Task: estimate the DFT-HSE06 result for Ba2SrSn3O9 in P-3m1 (remark: doubtful: it includes the strain energy of another functional's geometry).
Answer: mixing enthalpy with respect to Pm$\bar{3}$m BaSnO$_{3}$ and Pm$\bar{3}$m SrSnO$_{3}$ 1.473 meV per atom